DFT results

Calculations on a metal-ferroelectric-metal stack of (111)-oriented Pca2_1 Hf0.5Zr0.5O2 and Ir(111) electrodes at zero bias (6 cation planes thick, ordered alloy, fcc Ir strained to fit the film, abrupt single-domain model, polarization counted from cubic fluorite, polarized from bottom to top, with one O vacancy just above cation plane 5 from the bottom (by its place in the cubic fluorite), on a site that is threefold in the bulk, one per 45 Å², neutral cell, planes counted from the interface that the polarization points away from) with r2SCAN+rVV10 (remark: not checked against measurements; the vacancy moved to another sort of site, and these values are for that one) yield an average cation charge from Bader analysis in cation layer 1 of 2.60 e, an average cation charge from Bader analysis in cation layer 2 of 2.67 e, an average cation charge from Bader analysis in cation layer 3 of 2.67 e, an average cation charge from Bader analysis in cation layer 4 of 2.67 e, an average cation charge from Bader analysis in cation layer 5 of 2.67 e and an average cation charge from Bader analysis in cation layer 6 of 2.47 e.